DFT results

Formula & Space group & Method & Result \\
\hline
Cu$_{3}$MgCo$_{4}$O$_{12}$ & Im-3 & r2SCAN & mean atomic volume 9 Å³ per atom \\
KVOF$_{3}$ & Pc & r2SCAN+rVV10 & enthalpy of formation -3.1 eV atom⁻¹ \\